Q: What does MACE-MPA-0 (machine-learned potential) give for a neutral In interstitial in Mg9In2Sn (P4/mmm) (24-atom cell, from the pure elements)?
A: The defect formation energy is 2.17 eV.

Task: estimate the r2SCAN meta-GGA result for a neutral oxygen vacancy (V_O) (site 1 of 2) in K2PbCr2O8 (R-3m, No. 166) (26-atom supercell, referenced to the pure elements) (remark: doubtful: the cell's symmetry or starting geometry may have kept it from a lower structure).
Answer: defect formation energy 3.93 eV